Calculated properties

Task: estimate the DFT (r2SCAN) result for Mo2TaSi3C6 [No. 156].
Answer: volume 11.8 Å3/atom

Task: estimate the PBE+U result for RbNaNiO2 [C2/m].
Answer: largest local spin magnetic moment μ_spin 1.600 μ_B

Task: estimate the DFT (PBEsol) result for Sr2CaGa2P4 [P1].
Answer: me* 0.39 m_0

Task: estimate the optB88-vdW result for TiGeSi2O8 [No. 143].
Answer: me* 3.06 m_0

Q: What does DFT (PBEsol) give for HgAsP [No. 5] (-1.2% uniaxial strain along [010])?
A: The first-shell Hg bond distance (max.) is 3.217 Å and the mean lateral strain ε_lat is 0.218 %.

Task: estimate the HSE12s result for RuV2 [No. 139].
Answer: average DOS within approximately ±0.2 eV of the Fermi level 0.554 states/eV per atom and average vF 5.006 10⁵ m/s

Q: What does hybrid DFT (HSE06) give for Mg5Hg2S4Se3 [No. 160]?
A: The computed band-gap energy is 1.18 eV.

Task: estimate the DFT (PBEsol) result for WCoY2O6 [No. 148] (spins ferromagnetic).
Answer: magnetic moment 0.30 μB per atom

Task: estimate the MACE-MPA-0 (machine-learned potential) result for Ni2Pd3CoFe2 [No. 160].
Answer: elastic stiffness constant C44 61.74 GPa, VRH Poisson's ratio 0.328, polycrystalline longitudinal sound velocity 5.200 km/s, transverse acoustic velocity vT in polycrystalline form 2.631 km/s and Debye temperature ΘD from the average sound velocity 371.8 K

Task: estimate the MS-PBEl result for ordered Ge1.5Sn1.5C2 [No. 160].
Answer: average DOS within approximately ±0.2 eV of the Fermi level 0.257 states/eV per atom

Q: What does MACE-MPA-0 (machine-learned potential) give for SnCd4Se5 [No. 82]?
A: The bulk modulus is 36 GPa.

Q: What does MACE-MPA-0 (machine-learned potential) give for OsLiCsO4 [No. 82]?
A: The volume is 21.4 Å3/atom.